At the r²SCAN level, orthorhombic Pt3Au2La [Cmmm] shows an electron-phonon coupling strength λ of 0.502 and a conduction-electron mean free path at 300 K of 5.982 nm.
According to MACE-MPA-0 (machine-learned potential), tetragonal AlIr2Sr2Si [P4mm] ((001) in-plane biaxial strain of -1.5%) (remark: without LO-TO splitting) has a top zone-centre optical mode of 291 cm⁻¹.